- ZnBa4O (space group No. 71): r2SCAN (remark: the magnetic order is undecided) largest atomic moment 0.11 μB, magnetisation 0.02 T, size of the spin polarisation at Fermi level 25 %, lead of parallel spins over the best other order 3 meV per magnetic atom
- Ce4Ge5Si2 (space group No. 8): r2SCAN (remark: the magnetic order is undecided) largest atomic moment 1.00 μB, magnetisation 0.00 T, size of the spin polarisation at Fermi level 0.00 %
- MoFeSr3O7 (space group No. 107): r2SCAN+U largest atomic moment 3.86 μB, magnetisation 0.00 T, lead of parallel spins over the best other order -184 meV per magnetic atom
- Co2YGe2 (space group No. 139): r2SCAN largest atomic moment 0.92 μB, magnetisation 0.00 T, size of the spin polarisation at Fermi level 0.00 %, lead of parallel spins over the best other order -30 meV per magnetic atom